Simulation summary

crystal	symmetry	case	theory	remark	result
tetragonal IrSi3Th	I4mm, tetragonal	(100)-oriented surface, 8.5 Å film	HSEsol	-	electron work function 4.2 eV
tetragonal FeHf6Ni	I4/mmm, tetragonal	(100)-oriented surface, 11.2 Å film	HSE06	-	calculated energy gap 0.0 eV
wurtzite GaAs	P63mc	Te substituting for Ga, 1 in 18	r²SCAN	-	net μ_spin per cell 1 Bohr magnetons; highest spin moment of any atom 0.245 Bohr magnetons
cubic AlTi3	Pm-3n, cubic	Hg on the Al site (Hg(Al)), 1 in 8	HSE06	-	electronic density of states near the Fermi level (within about 0.4 eV) 0.906 states/eV per atom
tetragonal Mo5W4	I4/mmm, tetragonal	-	PBEsol	-	atomic volume 15 Å³/atom
tetragonal CaRbSb	P4/nmm, tetragonal	(100)-oriented surface, 13.3 Å film	vdW-DF3-opt2	-	valence band maximum below the vacuum level 3.7 eV
tetragonal NiRhSi2	P4mm, tetragonal	Pt on the Ni site (Pt(Ni)), 1 in 8	optB88-vdW	doubtful: it includes the strain energy of another functional's geometry	substitutional energy -0.3 eV
CdHg2SeTe2	Cm	neutral Cd interstitial, 36-atom cell	B3LYP	doubtful	net μ_spin per cell 0.000 Bohr magnetons
cubic Al2CuPd	Fm-3m, cubic	Co on the Pd site (Co(Pd)), 1 in 8	r²SCAN	-	electronic density of states near the Fermi level (within about 0.4 eV) 0.230 states/eV per atom
FePdP	P4/nmm	(100) surface, 5.4 Å film	r²SCAN	-	surface energy σ 1.3 J m-2
monoclinic O4Y2Zn	C2/m, monoclinic	Lu on the Y site (Lu(Y)) (site 2 of 2), 1 in 8	PBEsol	-	calculated widest gap in the density of states around EF 3.073 eV; calculated E_LUMO − E_HOMO 3.073 eV
orthorhombic O5RuW	Pmma, orthorhombic	neutral Ru antisite on the W site (Ru(W)), 28-atom cell, from the pure elements	r2SCAN+rVV10	-	defect formation enthalpy ΔHf 5.7 eV
monoclinic Al5Cu7Ti	C2, monoclinic	Si on the Al site (Si(Al)) (next to 6 Cu), 1 in 10	PBEsol	-	electronic density of states near the Fermi level (within about 0.4 eV) 0.361 states/eV per atom
orthorhombic Ga3Y4Zn	Imm2, orthorhombic	(100)-oriented surface, 9.9 Å film	HSE06	doubtful: it includes the strain energy of another functional's geometry	surface energy σ 1.3 J m-2
monoclinic Cl2FRb	Cm, monoclinic	-	r²SCAN	-	minimum nearest-neighbour distance 2.063 angstrom
tetragonal Ru5ScV4	P4/mmm, tetragonal	-	MACE-MPA-0 (machine-learned potential)	-	bulk modulus B0 125 GPa